Compound, Functional, Result
C2/m Ni3Sn4(001)/F-43m InAs(100) junction, r²SCAN+rVV10, shortest nearest-neighbour distance across the interface 2.24 angstrom; potential step due to the interface dipole -0.995 eV
"I-42d AgAlTe2(101) on Pm-3m CsHgF3(100), fit 2", r²SCAN+rVV10 with HSE06 band edges, valence band offset (AgAlTe2 relative to CsHgF3) 1.90 eV; conduction band offset (AgAlTe2 relative to CsHgF3) 1.53 eV
F-43m LuNiSb(110) on Fd-3m Si(110), r²SCAN+rVV10 with HSE06 band edges, valence band offset (LuNiSb relative to Si) 0.481 eV; conduction band offset (LuNiSb relative to Si) -0.291 eV
"P63/mmc Cr2AlC(0001)/R-3c InF3(01-12) junction, coincidence cell 2", r²SCAN+rVV10, shortest nearest-neighbour distance across the interface 1.77 angstrom; potential step due to the interface dipole 0.421 eV